Simulation summary

crystal; space group; method; atomic volume [Å³/atom]
Pb4HfZrTi2O12; I4mm; DFT (PBEsol); 13.3
ScGe; Cmcm; DFT (PBEsol); 18.6
PtNiAl2; I4/mmm; SevenNet-0 (machine-learned potential); 13.4
Pb2SeTe; R-3m; PET-MAD-S 1.6 (machine-learned potential); 32.4